Calculated properties

Compound, Symmetry, Case, Functional, Remark, Result
Ge, Fd-3m, "Cr_Ge at the 30° Shockley partial, Burgers vector 1/6⟨112⟩, line along ⟨110⟩, glide plane (111), core structure: glide set, with its core atoms paired along the line, one defect per 16.1 Å of line", r2SCAN meta-GGA, this method missed its lab check in Si, "dislocation binding energy of the defect with charge -1, positive if attractive 0.79 eV"
reaction Ru(CH3C(CH2)CHC(CH2)CH2)(dmpd)* → Ru(dmpd)* + CH3C(CH2)CHC(CH2)CH2* on Ru(10-15), -, "dmpd: 2,4-dimethylpentadienyl", rev-vdW-DF2, "this method missed its lab check; only an estimate, as no saddle converged", "intrinsic activation energy of the surface step, from the adsorbed reactant 0.68 eV"